[RPBE//r²SCAN+rVV10] (011̄2) face of α-AlF₃ after addition of one AlF₃ formula unit, ligand transfer F* + Zn(acac)2 → acac* + ZnF(acac), which hands acac to the added Al atom (originally bonded to 5 F), simulation cell with a 1.92 nm² cross-section parallel to the surface (remark: not checked against measurements): energy of the most strongly bound state found (relative to the separated reactants) = -0.27 eV
[HSE06-D3(BJ)//r²SCAN+rVV10] amorphous Al₂O₃ (7.2 F nm⁻²), ligand transfer F* + Zn(C2H5)2 → C2H5* + ZnF(C2H5), which hands C2H5 to a top Al atom (originally bonded to 2 O and 2 F), simulation cell with a 1.11 nm² cross-section parallel to the surface (remark: not checked against measurements; one patch of a glass that a learned potential made; the surface is metastable, as it has a lower form): energy of the most strongly bound state found (relative to the separated reactants) = -1.43 eV, reaction energy (from the most strongly bound state found to the separated products) = 1.99 eV
[RPBE//r²SCAN+rVV10] amorphous HfF4, ligand transfer F* + Al(CH3)3 → CH3* + AlF(CH3)2, which hands CH3 to a top Hf atom (originally bonded to 6 F), 1.39 nm² cell (remark: not checked against measurements; one site of one small amorphous model): energy of the most strongly bound state found (relative to the separated reactants) = -0.38 eV, reaction energy (from the most strongly bound state found to the separated products) = 0.53 eV
[rev-vdW-DF2//r²SCAN+rVV10] fluorinated (1̄11) surface of monoclinic HfO₂ with 18.3 F atoms per nm², ligand transfer F* + AlCl(CH3)2 → CH3* + AlFCl(CH3), which hands CH3 to a top Hf atom (originally bonded to 5 F and 3 O), simulation cell with a 1.31 nm² cross-section parallel to the surface (remark: not checked against measurements; the starting site has a lower form; the surface is metastable, as it has a lower form): energy of the most strongly bound state found (relative to the separated reactants) = -1.52 eV